Within GGA-PBEsol, neutral V_Si in PbSiGe2 in P3m1, no. 156 (36-atom supercell) is found to have a density of states N(E) averaged over approximately E_F ± 0.4 eV of 0.219 states/eV per atom.
Zr_Hf (site 2 of 4) in Hf4N3 in R3m, no. 160 (dopant: Zr, 6.25%) was studied in rev-vdW-DF2 (remark: doubtful), where its density of states N(E) averaged over approximately E_F ± 0.4 eV equals 0.422 states/eV per atom.
Within PW91, Ni3Al4 in P-1, no. 2 is found to have a density of states N(E) averaged over approximately E_F ± 0.4 eV of 0.496 states/eV per atom.
Zr_Ta in bcc tantalum metal (dopant: Zr, 6.25%) was studied in GGA-PBEsol, where its density of states N(E) averaged over approximately E_F ± 0.4 eV equals 1.317 states/eV per atom.
Within LDA, NbMo3Se8 in Pmm2, no. 25 is found to have a density of states N(E) averaged over approximately E_F ± 0.4 eV of 0.277 states/eV per atom.
Within GGA-PBEsol, Mn_Fe in silver ferrite in R-3m, no. 166 (dopant: Mn, 14.3%) is found to have a density of states N(E) averaged over approximately E_F ± 0.4 eV of 0.601 states/eV per atom, a spin polarization around the Fermi energy of -79.54 %, a M_tot per cell of 8.42 μB and a largest atomic spin magnetic moment of 2.415 μB.
NaCl-type zinc telluride was studied in LDA (VWN) (remark: doubtful), where its density of states N(E) averaged over approximately E_F ± 0.4 eV equals 0.438 states/eV per atom.
Ge3C in P-3m1, no. 164 was studied in r2SCAN+D3(BJ), where its density of states N(E) averaged over approximately E_F ± 0.4 eV equals 0.115 states/eV per atom.